First-principles data

1. silver indium sulfide (AgIn5S8) (P-42m): HSE06 hybrid DFT electronic permittivity 5.55, refractive index 2.36, birefringence 0.009, reflectance below the gap 0.163, electronic polarisability 50.6 Å³ per formula unit